Calculated properties

Q: What does DFT-r2SCAN give for CoLaSn5 in #123?
A: The main component Vzz of the EFG tensor at La is 4.73 ×10²¹ V/m², the EFG asymmetry (La) is 0.10, the absolute value of eQV_zz/h at the lanthanum nucleus is 23.6 MHz, the highest zero-field quadrupole resonance frequency of the La nuclei is 5.05 MHz, the main component Vzz of the EFG tensor at Co is -0.57 ×10²¹ V/m² and the EFG asymmetry (Co) is 0.31.

Q: What does DFT-HSE06 give for BrInO4Sb2 in #123?
A: The calculated smallest direct band-gap energy Eg,dir is 2.58 eV, the calculated band gap including spin-orbit coupling is 1.81 eV and the calculated Eg^dir (with SOC) is 2.53 eV.